Computed values

orthorhombic Li$_3$MnO$_4$ (Pmn2$_1$)
functional: r2SCAN+U
spin polarisation of a current along its best direction: 0.0 %
largest altermagnetic splitting: 0.00 eV
mean altermagnetic splitting: 0.000 eV
lead of the best altermagnetic order over the best other: -1.3 meV per magnetic atom

tetragonal CoMnTeO$_6$ (P-42$_1$m)
functional: r2SCAN+U
spin polarisation of a current along its best direction: 0.0 %
largest altermagnetic splitting: 0.00 eV
mean altermagnetic splitting: 0.000 eV

orthorhombic FeCr$_2$Cl$_6$ (Pnnm)
functional: r2SCAN+U
spin polarisation of a current along its best direction: 0.0 %
largest altermagnetic splitting: 0.00 eV
mean altermagnetic splitting: 0.000 eV
lead of the best altermagnetic order over the best other: -6.9 meV per magnetic atom

NiFeO(AsO4) (P-1)
functional: r2SCAN+U
spin polarisation of a current along its best direction: 0.0 %
largest altermagnetic splitting: 0.00 eV
mean altermagnetic splitting: 0.000 eV